Calculated properties

r2SCAN predicts that CdZnP4 (111) (C222_1) has a γ_surf of 0.7 J/m². r²SCAN+U predicts that the (0001) surface of NiAs2O6 (P-31m) (remark: may be polar) has a γ_surf of 2.4 J/m².